[r2SCAN meta-GGA] Sn4Pd3IrSr2 [P-4m2]: Ir 5d electron count per atom (filled states) = 8.3, barycentre of the filled part of the Ir 5d band referenced to the Fermi energy = -2.46 eV, Pd 4d electron count per atom (filled states) = 9.4, barycentre of the filled part of the Pd 4d band referenced to the Fermi energy = -3.33 eV, Sn 5s electron count per atom (filled states) = 1.5, barycentre of the filled part of the Sn 5s band referenced to the Fermi energy = -7.62 eV
[r2SCAN meta-GGA] Ag2HfP2O8 [P-3]: elastic tensor component C15 = 2.4 GPa
[r2SCAN + spin-orbit coupling] VS2Br2 [P-1]: V orbital moment for magnetization along [0.95 1 0.02] = -0.002 Bohr magnetons, V orbital moment for magnetization along [1 −0.73 0.17] = -0.003 Bohr magnetons
[r2SCAN meta-GGA] LuLiRb2F6 [Fm-3m]: average Bader volume per Rb atom = 23.1 Å³, average Bader volume per Li atom = 3.2 Å³, average Bader volume per Lu atom = 11.4 Å³, average Bader volume per F atom = 15.1 Å³